First-principles data

Task: estimate the HSE06 result for BiPbO$_2$F [P4/nmm, tetragonal].
Answer: calculated min. direct gap 2.53 eV

Q: What does r2SCAN+rVV10 give for Mn$_3$Li$_2$Te$_4$ [C2/m, monoclinic]?
A: The calculated min. direct gap is 1.73 eV.

Q: What does HSE06 give for Cs2NaYH6 [Fm-3m]?
A: The calculated min. direct gap is 4.00 eV.

Q: What does PBE give for Al$_2$BeS$_4$ [Fd-3m, cubic]?
A: The calculated min. direct gap is 2.24 eV.

Q: What does r2SCAN+rVV10 give for TiThI$_6$ [R-3, rhombohedral]?
A: The calculated min. direct gap is 0.97 eV.

Task: estimate the HSEsol result for Cs2ThBr6 [Fm-3m].
Answer: calculated min. direct gap 5.30 eV, calculated energy gap including spin-orbit interaction 5.13 eV, theoretical density 4.62 g/cm³ and decomposition energy (negative if stable) -62 meV/atom

Q: What does PBE give for YSb$_2$O$_4$Cl [P2$_1$/c, monoclinic]?
A: The calculated min. direct gap is 2.72 eV.

Q: What does HSE06 give for TaLiRb$_2$O$_4$ [Cmc2$_1$, orthorhombic]?
A: The calculated min. direct gap is 5.51 eV.

Task: estimate the r2SCAN result for V$_5$TlSe$_8$ [Cm, monoclinic].
Answer: calculated min. direct gap 0.21 eV

Q: What does r2SCANh give for Na2HgO2 [Fddd]?
A: The calculated min. direct gap is 3.84 eV, the theoretical density is 5.84 g/cm³ and the decomposition energy (negative if stable) is 57 meV/atom.

Task: estimate the r2SCAN result for CuSO4 [P-1].
Answer: calculated min. direct gap 1.77 eV

Q: What does HSE06 give for ErCl$_3$ [Pnma, orthorhombic] (remark: 4f levels left out)?
A: The calculated min. direct gap is 5.54 eV.

Q: What does PBE give for Bi$_2$O$_3$ [R32, rhombohedral]?
A: The calculated min. direct gap is 2.73 eV.
Experimentally, Bi2O3 (β, tetragonal, P-421c) has a band gap of 2.58 eV.

Q: What does HSE06 give for Mo$_2$TlRbO$_8$ [P-3, trigonal]?
A: The calculated min. direct gap is 4.73 eV.

Task: estimate the HSE06 result for HfRb$_2$F$_6$ [P-3m1, trigonal].
Answer: calculated min. direct gap 9.55 eV

Task: estimate the r2SCAN+U result for MgMnF5 [P-1].
Answer: calculated min. direct gap 2.12 eV

Task: estimate the HSE06 result for GaTlSe$_2$ [I4/mcm, tetragonal].
Answer: calculated min. direct gap 0.93 eV

Task: estimate the HSE06 result for BaCd(SO4)2 [P-3c1].
Answer: calculated min. direct gap 6.37 eV, theoretical density 4.07 g/cm³ and decomposition energy (negative if stable) 13 meV/atom

Q: What does HSE06 give for SnTlLiO$_4$ [Imma, orthorhombic]?
A: The calculated min. direct gap is 2.65 eV.

Task: estimate the HSE06 result for CrBe$_2$ZnN$_4$ [I-4, tetragonal].
Answer: calculated min. direct gap 2.42 eV

Task: estimate the HSE06 result for CaBiWO$_8$As [I-4, tetragonal].
Answer: calculated min. direct gap 4.40 eV, calculated energy gap including spin-orbit interaction 3.74 eV, theoretical density 6.92 g/cm³ and decomposition energy (negative if stable) 18 meV/atom

Task: estimate the r2SCAN+U result for MnBa$_2$SbO$_6$ [R-3m, rhombohedral].
Answer: calculated min. direct gap 1.40 eV

Q: What does HSE06 give for NbSn$_2$Na$_3$N$_4$ [P-3m1, trigonal]?
A: The calculated min. direct gap is 1.92 eV.

Q: What does HSE06 give for Cs$_2$GeCl$_6$ [Fm-3m, cubic]?
A: The calculated min. direct gap is 3.46 eV.

Q: What does HSE06 give for Sn$_2$P$_2$S$_6$ [R-3, rhombohedral]?
A: The calculated min. direct gap is 2.38 eV.

Task: estimate the HSE06 result for BiLi$_4$S$_2$Br$_3$ [P3m1, trigonal].
Answer: calculated min. direct gap 2.52 eV

Task: estimate the HSE06 result for beta-AlAgO$_2$.
Answer: calculated min. direct gap 2.66 eV

Task: estimate the PBE result for scheelite HfGeO$_4$.
Answer: calculated min. direct gap 4.08 eV

Task: estimate the HSE06 result for IrCu3H6 [P-31c].
Answer: calculated min. direct gap 1.15 eV

Task: estimate the HSE06 result for RbPO3 [Cmc21].
Answer: calculated min. direct gap 6.57 eV, theoretical density 2.98 g/cm³ and decomposition energy (negative if stable) 10 meV/atom

Q: What does HSE06 give for Rb$_3$Sb$_7$ [P6$_3$mc, hexagonal]?
A: The calculated min. direct gap is 1.85 eV.

Q: What does HSE06 give for Sr$_3$TeS$_2$ [C2/m, monoclinic]?
A: The calculated min. direct gap is 3.18 eV.